{"formula": "solid Al2(NiPr2)2H4", "case": "molecular crystal, space group C2/c, 2 formula units per primitive cell", "xc": "r2SCAN+rVV10//rev-vdW-DF2", "remark": "the same calculation in rev-vdW-DF2 missed its lab check on differences between like compounds; melting and decomposition are ignored", "decadic logarithm of the saturation pressure p_sat in Pa at 125 °C": 0.7}